Computed values

RPBE ΔSCF on r2SCAN+rVV10 geometries gives a surface Ni atom (bonded to 3 Si, and to N of the adsorbate; level with the adsorbate-free surface's top heavy atom) beside intact adsorbed NO on bare NiSi(010), in the setting Pnma, whose b is the shortest axis (coverage 0.89 per nm²) (remark: its lab check passed, but had no case like this; the thin slab distorts; the surface is metastable, as it has a lower form; at best metastable, as a reacted form is lower) a ΔBE(Ni 2p3/2) vs. the substrate peak of -1.00 eV.